First-principles data

When CdAg2SnTe4 (I-42m) (on the lattice of CuAg2SnTe4) is calculated with r2SCAN+rVV10, the calculated energy gap is 0.29 eV.
We ran MACE-MPA-0 (machine-learned potential) on IrPtRuV (Pmmm) and found that its lowest zone-center optical phonon frequency (negative if imaginary) is 98.89 cm-1.
When NaBiTi2O6 (R3) (on the lattice of NaBiHf2O6) is calculated with HSE03+SOC (remark: doubtful; without LO-TO splitting), the highest phonon wavenumber at q = 0 (without LO–TO splitting) is 812 cm-1.
We ran LDA on CsLiO4W (I-4) (remark: doubtful: it includes the strain energy of another functional's geometry) and found that its enthalpy of formation is -2.50 eV atom⁻¹.
When CuInPd2 (Fm-3m) is calculated with PET-OMAD-S (machine-learned potential), the V/N is 15.0 Å^3/atom.
When RuTa2Zr (P4mm) is calculated with PBEsol (remark: without LO-TO splitting), the highest phonon wavenumber at q = 0 (without LO–TO splitting) is 223 cm-1.
We ran r²SCAN on CrMo2Os6Si3 (Immm) (on the lattice of CrMo2Fe6Si3) (remark: doubtful: it relaxed to a cell whose proportions differ from the given one's by over 8%) and found that its density of electronic states g(E) within roughly 0.4 eV on either side of the Fermi level is 0.553 states/eV per atom, its spin polarization ratio near the Fermi energy is 5.83 % and its maximum local spin moment is 2.001 μB.
We ran r²SCAN on SiSn7 (P-43m) and found that its enthalpy of formation is 0.06 eV atom⁻¹.
When NiO6SeSr (P312) is calculated with LDA, the lowest zone-center optical phonon frequency (negative if imaginary) is 132.2 cm-1.
We ran HSE12+SOC on ScGe2SbSe4S (Cm) and found that its me* is 0.23 m_0.
We ran PET-MAD-S 1.6 (machine-learned potential) on B3 BeTe (uniaxially strained by -1% along [001]) and found that its strain energy per atom is 0.266 meV per atom and its uniaxial stress σ (positive in tension) is -0.526 GPa.
When Al3AsGaP3 (R3m) is calculated with LAK, the V/N is 21.5 Å^3/atom.
When Ca3SeC3 (P-6m2) (-2.25% uniaxial strain along [0001]) is calculated with SG4, the strain energy per atom is 3.796 meV per atom and the uniaxial stress σ (positive in tension) is -2.820 GPa.
We ran PBEsol on wurtz-stannite Ag2S4SiZn (+2% isotropic strain within the (001) plane) (remark: doubtful) and found that its static dielectric constant κ is 9.5.
When Rh2Sb (P63/mmc) is calculated with mBEEF, the calculated energy gap is 0.00 eV.
When LaScPt2Zn (F222) is calculated with PBEsol, the V/N is 20.3 Å^3/atom.